First-principles data

When Mg3Ag3Zn2 [Immm] is calculated with PET-OMat-S (machine-learned potential) (remark: without LO-TO splitting), the highest zone-center phonon is 254 cm⁻¹.
When the Ag-Cu compound Ag9Cu [Pmmm, orthorhombic] is calculated with EAM (force field) (remark: without LO-TO splitting), the highest zone-center phonon is 185 cm⁻¹.
We ran DFT (PBEsol) on the Ti-Ni-Zn compound Ti4NiZn [P4/mmm, tetragonal] (remark: without LO-TO splitting) and found that its highest zone-center phonon is 307 cm⁻¹.
We ran SevenNet-0 (machine-learned potential) on the Sr-Hf-Pt compound SrHfPt [P4/nmm, tetragonal] (remark: doubtful: it relaxed to a cell whose proportions differ from the given one's by over 8%; without LO-TO splitting) and found that its highest zone-center phonon is 152 cm⁻¹.
When the Ta-Ru-Ir-Al compound Ta2Ru3IrAl2 [P4mm, tetragonal] is calculated with DFT (PBEsol) (remark: without LO-TO splitting), the highest zone-center phonon is 358 cm⁻¹.
We ran DFT (PBEsol) on the Sr-Mg-La-In compound SrMgLaIn [F-43m, cubic] (remark: without LO-TO splitting) and found that its highest zone-center phonon is 176 cm⁻¹.
We ran PET-OMat-S (machine-learned potential) on TiGaAl [I41/amd] (remark: without LO-TO splitting) and found that its highest zone-center phonon is 341 cm⁻¹.
We ran SevenNet-l3i5 (machine-learned potential) on ordered Ta0.2Nb0.8Mo [P4/mmm, tetragonal] (remark: without LO-TO splitting) and found that its highest zone-center phonon is 202 cm⁻¹.
When the Sc-Ag-In-Al compound Sc4Ag2InAl [R-3m, rhombohedral] is calculated with PET-OMat-S (machine-learned potential) (remark: without LO-TO splitting), the highest zone-center phonon is 263 cm⁻¹.
When the Sc-Hf-Zr compound ScHf2Zr4 [R-3m, rhombohedral] is calculated with PET-OMAD-S (machine-learned potential) (remark: without LO-TO splitting), the highest zone-center phonon is 158 cm⁻¹.
When the Mo-Cr compound Mo3Cr4 [I4/mmm, tetragonal] is calculated with DFT (PBEsol) (remark: without LO-TO splitting), the highest zone-center phonon is 309 cm⁻¹.
When the Pt-Au-Ga compound PtAuGa2 [Pmc21, orthorhombic] is calculated with SevenNet-0 (machine-learned potential) (remark: doubtful: it relaxed to a cell whose proportions differ from the given one's by over 8%; without LO-TO splitting), the highest zone-center phonon is 182 cm⁻¹.